When the V<sub>Pd</sub><sup>0</sup> defect (next to 4 Au and 8 Pd) in AuPd<sub>6</sub>Pt (#123) (32 atoms/cell) is calculated with HISS, the average DOS within approximately ±0.4 eV of the Fermi level is 0.895 states/eV per atom.
When the N<sub>O</sub> defect (next to 3 Ca and 3 Cd) in CdCa<sub>2</sub>O<sub>3</sub> (#164) (1 out of 12) is calculated with r2SCAN (remark: doubtful: the run may have ended in a false, metastable or unconverged electronic or spin state), the lattice parameter a is 3.399 Å, the c is 8.217 Å, the average nearest-neighbor distance at the 6-coordinate dopant site is 2.392 Å and the relative change in volume per atom is 0.701 %.
We ran LDA on a neutral In vacancy (site 1 of 2) in CaIn2SnO6 (R3) (30-atom cell, from the pure elements) (remark: doubtful: it includes the strain energy of another functional's geometry) and found that its ΔE<sub>f</sub> is 9.16 eV.
We ran vdW-DF-cx on an ultrathin sheet of WTe<sub>2</sub> (#187) (2-layer-thick film) and found that its orientationally averaged effective hole mass (harmonic average) is 0.435 m₀.